Calculated properties

Within r2SCAN-D4//ωB97X-D3(BJ), the reactant complex of the gas-phase ligand exchange In(CH3)3 + AlH(CH3)2 → InH(CH3)2 + Al(CH3)3 (singlet) (remark: not checked against measurements) is found to have a ΔH_298 with respect to the isolated reactants of -70.2 kJ mol⁻¹.